Calculated properties

Crystal & Space group & Theory & Mean net atomic charge of Zr from Bader analysis [e] & Mean net atomic charge of Ni from Bader analysis [e] & Mean net atomic charge of Rh from Bader analysis [e] & Mean net atomic charge of Ga from Bader analysis [e] \\
\hline
Zr3NiRh2Ga3 & P-62m & r²SCAN & 1.63 & -0.91 & -1.64 & -0.23 \\